Computed values

Ag2GeS3 [Imm2]
functional: mBEEF
remark: doubtful: it includes the strain energy of another functional's geometry
formation energy per atom: -0.26 eV/atom
measured: Ag2GeS3 (Cmc21): formation enthalpy -198 kJ/mol (298 K, EMF)